At the DFT-LDA level, Zn3BeS2Se2 (space group Amm2, #38) shows an average electron effective mass of 0.20 m_0.

At the r2SCAN meta-GGA level, Al2Mg3O6 (space group R3m, #160) shows an average electron effective mass of 0.37 m_0.

At the OFR2 level, RuNbP (space group F-43m, #216) shows an average electron effective mass of 0.29 m_0.

At the PBEsol+D3(BJ) level, Zn2SiO4 (zinc orthosilicate) (space group I-42m, #121) shows an average electron effective mass of 0.35 m_0.

According to r2SCAN meta-GGA, Al4GaBN6 (space group Cm, #8) has an average electron effective mass of 0.32 m_0.

At the WC level, MgHgSi2As4 (space group I-4) shows an average electron effective mass of 0.06 m_0.

At the r2SCAN+D3(BJ) level, BiSb3S4Br4 (space group P1, #1) shows an average electron effective mass of 0.32 m_0.

At the SOGGA11 level, InRb2Br5 (space group P4/mmm, #123) shows an average electron effective mass of 0.49 m_0.

According to TASK, TiSiC2 (space group P63mc) has an average electron effective mass of 0.41 m_0.

At the r2SCAN+D3(BJ) level, ZnMgSi2As4 (space group Pc, #7) shows an average electron effective mass of 0.31 m_0.

At the r2SCAN+D3(BJ) level, KBrF2 (space group P6_3/mmc, #194) shows an average electron effective mass of 1.07 m_0.

At the HISS level, W2BaK2O8 (space group R-3m, #166) shows an average electron effective mass of 0.50 m_0.

At the mBJ level, TaRb3SeTe3 (space group R3m, #160) shows an average electron effective mass of 1.31 m_0.

At the mBJ level, Cs4Pt2S2TeSe (space group Cm) (remark: doubtful) shows an average electron effective mass of 1.15 m_0.

At the rev-vdW-DF2 level, Ag4CsRbP2 (space group I-4m2, #119) shows an average electron effective mass of 0.26 m_0.

At the r2SCAN+rVV10 level, TlHI2 (space group C2/c) (remark: doubtful) shows an average electron effective mass of 0.47 m_0.